{"formula": "ZnCdTi4O10", "sg": "Amm2", "xc": "GGA-PBEsol", "longitudinal speed of sound in a polycrystal [km/s]": 5.450, "transverse speed of sound in a polycrystal [km/s]": 2.171, "elastic Debye temperature [K]": 305.5}
{"formula": "K2LiSb", "sg": "F-43m", "xc": "GGA-PBEsol", "remark": "doubtful: the cell is unstable against strain in DFT", "longitudinal speed of sound in a polycrystal [km/s]": 3.019, "transverse speed of sound in a polycrystal [km/s]": 1.301, "elastic Debye temperature [K]": 141.5}